Computed values

TiNbSe4 (P2/m), -2% biaxial strain in the (001) plane by GFN1-xTB (tight binding) (remark: doubtful: the cell isn't fully relaxed) -> volume 17.1 Å3/atom